Simulation summary

Within DD-r²SCAN, Ca on Al's site next to Hf on Al's site in alpha-Al2O3 (R-3c) (in its lowest form at each charge) (remark: the supercell may bias an open shell's anisotropy; not checked against measurements) is found to have a sensitivity of the defect formation energy to biaxial tensile strain in the (001) plane, charge state +1, electron chemical potential at the VBM of -610 meV/%, a rate of change of the formation energy with uniaxial-stress tensile strain along [100], q = +1, Fermi energy at the valence band edge, lowest value over orientations of -248 meV/% and a maximum strain derivative of the defect formation energy over orientations, uniaxial tension along [100], charge state +1, Fermi level at the VBM of -196 meV/%.
Within HSE, an Y-on-Hf substitution complexed with a Nb-on-Hf substitution (Y<sub>Hf</sub>–Nb<sub>Hf</sub>) in monoclinic HfO<sub>2</sub> (global-minimum configuration found for each charge state) (remark: the supercell may bias an open shell's anisotropy; not checked against measurements) is found to have a sensitivity of the defect formation energy to biaxial tensile strain in the (001) plane, charge state -1, electron chemical potential at the VBM of -125 meV/% and a first derivative of the defect formation energy with respect to tensile strain, [100] uniaxial stress, q = -1, Fermi level pinned at the top of the valence band of -72 meV/%.
A N-on-O substitution complexed with a Li-on-Mg substitution (N<sub>O</sub>–Li<sub>Mg</sub>) in periclase (MgO) (global-minimum configuration found for each charge state) was studied in HSE (remark: the supercell may bias an open shell's anisotropy; not checked against measurements), where its lowest (most negative or least positive) strain derivative of the formation energy among defect orientations, (001) biaxial tension, charge state +3, Fermi level at the valence band maximum equals -236 meV/%, its largest (most positive) strain derivative of the formation energy among defect orientations, (001) biaxial tension, charge state +3, Fermi level at the valence band maximum equals -212 meV/%, its rate of change of the formation energy with uniaxial-stress tensile strain along [110], q = +3, Fermi energy at the valence band edge, lowest value over orientations equals -181 meV/% and its maximum strain derivative of the defect formation energy over orientations, uniaxial tension along [110], charge state +3, Fermi level at the VBM equals -44 meV/%.
A Zn-on-In substitution complexed with a F-on-O substitution (Zn<sub>In</sub>–F<sub>O</sub>) in bixbyite In<sub>2</sub>O<sub>3</sub> (global-minimum configuration found for each charge state) was studied in DD-r²SCAN (remark: the supercell may bias an open shell's anisotropy; not checked against measurements), where its lowest (most negative or least positive) strain derivative of the formation energy among defect orientations, (001) biaxial tension, charge state +1, Fermi level at the valence band maximum equals -19 meV/%, its largest (most positive) strain derivative of the formation energy among defect orientations, (001) biaxial tension, charge state +1, Fermi level at the valence band maximum equals 80 meV/%, its rate of change of the formation energy with uniaxial-stress tensile strain along [110], q = +1, Fermi energy at the valence band edge, lowest value over orientations equals -16 meV/% and its maximum strain derivative of the defect formation energy over orientations, uniaxial tension along [110], charge state +1, Fermi level at the VBM equals 64 meV/%.
A N-on-O substitution complexed with a Mg-on-Si substitution (N<sub>O</sub>–Mg<sub>Si</sub>) in alpha-quartz SiO<sub>2</sub> (global-minimum configuration found for each charge state) was studied in DD-r²SCAN (remark: the supercell may bias an open shell's anisotropy; depends on the cell's size; not checked against measurements), where its sensitivity of the defect formation energy to biaxial tensile strain in the (001) plane, charge state +1, electron chemical potential at the VBM equals -15 meV/%, its rate of change of the formation energy with uniaxial-stress tensile strain along [100], q = +1, Fermi energy at the valence band edge, lowest value over orientations equals -16 meV/% and its maximum strain derivative of the defect formation energy over orientations, uniaxial tension along [100], charge state +1, Fermi level at the VBM equals 1 meV/%.
An Y-on-Zr substitution complexed with a N-on-O substitution (Y<sub>Zr</sub>–N<sub>O</sub>) in zircon-type ZrSiO<sub>4</sub> (global-minimum configuration found for each charge state) was studied in r²SCAN (remark: the supercell may bias an open shell's anisotropy; not checked against measurements), where its dE_f/dε for biaxial strain in the (001) plane, tension positive, q = 0 equals -193 meV/%, its dE_f/dε for uniaxial stress ∥ [100] (ε > 0 in tension, q = 0, min. over orientations) equals -121 meV/% and its maximum ∂E<sub>form</sub>/∂ε over orientations, uniaxial tension along [100] with lateral relaxation, charge state 0 equals -63 meV/%.
Within DD-r²SCAN, a N-on-O substitution complexed with an Al-on-La substitution (N<sub>O</sub>–Al<sub>La</sub>) in hexagonal La<sub>2</sub>O<sub>3</sub> (global-minimum configuration found for each charge state) (remark: the supercell may bias an open shell's anisotropy; not checked against measurements) is found to have a sensitivity of the defect formation energy to biaxial tensile strain in the (001) plane, charge state +2, electron chemical potential at the VBM of 150 meV/%, a rate of change of the formation energy with uniaxial-stress tensile strain along [100], q = +2, Fermi energy at the valence band edge, lowest value over orientations of -51 meV/% and a maximum strain derivative of the defect formation energy over orientations, uniaxial tension along [100], charge state +2, Fermi level at the VBM of 88 meV/%.
A Zr-on-Sc substitution complexed with an Al-on-Sc substitution (Zr<sub>Sc</sub>–Al<sub>Sc</sub>) in cubic Sc<sub>2</sub>O<sub>3</sub> (global-minimum configuration found for each charge state) was studied in r²SCAN (remark: the supercell may bias an open shell's anisotropy; not checked against measurements), where its biaxial strain coefficient of the defect formation energy ((001) plane, tensile positive), lowest value over all orientations, charge state 0 equals 56 meV/%, its (dE_f/dε_∥)_max over orientations, (001) biaxial strain, tension positive, q = 0 equals 68 meV/%, its dE_f/dε for uniaxial stress ∥ [110] (ε > 0 in tension, q = 0, min. over orientations) equals 15 meV/% and its maximum ∂E<sub>form</sub>/∂ε over orientations, uniaxial tension along [110] with lateral relaxation, charge state 0 equals 34 meV/%.
A Pt-on-Zr substitution (Pt<sub>Zr</sub>) in rock-salt ZrN was studied in r²SCAN (remark: not checked against measurements), where its (dE_f/dε_∥)_min over orientations, (001) biaxial strain, tension positive equals -155 meV/%, its maximum dE_f/dε over defect orientations for biaxial tensile strain in the (001) plane equals -115 meV/%, its strain sensitivity of the defect formation energy under [100] uniaxial tensile stress, signed minimum over orientations equals -64 meV/% and its dE_f/dε for uniaxial stress ∥ [100] (ε > 0 in tension, max. over orientations) equals -31 meV/%.
An Y-on-Zr substitution complexed with a C-on-O substitution (Y<sub>Zr</sub>–C<sub>O</sub>) in ZrHfO<sub>4</sub> (Pc) (atomically ordered alloy, global-minimum geometry for each charge state q) was studied in r²SCAN (remark: the supercell may bias an open shell's anisotropy; not checked against measurements), where its sensitivity of the defect formation energy to biaxial tensile strain in the (001) plane, charge state +2, electron chemical potential at the VBM equals -208 meV/% and its first derivative of the defect formation energy with respect to tensile strain, [100] uniaxial stress, q = +2, Fermi level pinned at the top of the valence band equals -63 meV/%.
Within HSE, antisite O on the N sublattice complexed with antisite N on the O sublattice (O<sub>N</sub>–N<sub>O</sub>) in Si<sub>2</sub>N<sub>2</sub>O (Cmc2<sub>1</sub>) (global-minimum configuration found for each charge state) (remark: the supercell may bias an open shell's anisotropy; not checked against measurements) is found to have a sensitivity of the defect formation energy to biaxial tensile strain in the (001) plane, charge state +1, electron chemical potential at the VBM of -6 meV/% and a first derivative of the defect formation energy with respect to tensile strain, [100] uniaxial stress, q = +1, Fermi level pinned at the top of the valence band of -8 meV/%.
F on O's site next to Y on Zr's site in monoclinic ZrO2 (P21/c) (in its lowest form at each charge) was studied in DD-r²SCAN (remark: the supercell may bias an open shell's anisotropy; not checked against measurements), where its sensitivity of the defect formation energy to biaxial tensile strain in the (001) plane, charge state +1, electron chemical potential at the VBM equals -103 meV/% and its first derivative of the defect formation energy with respect to tensile strain, [100] uniaxial stress, q = +1, Fermi level pinned at the top of the valence band equals -16 meV/%.